Calculated properties

[DFT-PBE] In2AlP3 in P3m1, -1% biaxial strain in the (11-20) plane: a = 4.079 angstrom, cell parameter along the c axis = 9.968 angstrom, ρ = 4.007 g/cc, mean nearest-neighbour distance = 2.458 angstrom, minimum first-shell distance around In = 2.528 angstrom, first-shell In bond distance (max.) = 2.570 angstrom
[DFT-PBEsol] MnCoF4 in Cmmm, +1.6% uniaxial strain along [100]: first-shell F bond distance (max.) = 2.111 angstrom, ⟨ε⊥⟩ = -0.372 %
[DFT-r2SCAN] BaSi6N8 in Imm2: atomic volume = 12.0 Å³/atom
[DFT-PBEsol] NbCo2 in Fd-3m, +1% biaxial strain in the (111) plane, other dimensions held: density of states within about 0.2 eV of the Fermi energy = 1.601 states/eV per atom, strain energy = 4.308 meV atom⁻¹, mean in-plane stress σ∥ (positive = tensile) = 5.860 GPa
[DFT-PBEsol] In2Ga3N5 in C2, -3% uniaxial strain along [010]: me* = 0.08 m_0
[DFT-PBEsol] VPtSi in F-43m: net magnetic moment μ = 0.33 μB per atom
[GW (G0W0@PBEsol)] ZrGeO4 in I-4m2: calculated bandgap energy = 4.56 eV
[HSE06@PBE] SrAl2Te4 in I422: calculated smallest valence-to-conduction band gap at the same k-point = 2.227 eV